Simulation summary

formula, case, functional, remark, "coverage-induced shift of the transition-state energy from its clean-surface value, both relative to the gas phase [eV]"
surface reaction Mo(CH2CHCH2)4(ads) + O(ads) → Mo(CH2CHCH2)3(CH2CHCH)(ads) + OH(ads) on Mo(110) bearing 9.1 preadsorbed O per nm², simulation cell of 1.75 nm² in the surface plane, rev-vdW-DF2, this method missed its lab check on clean surfaces' barriers; it binds differently on the clean surface; the clean surface's cell may differ in width, 1.79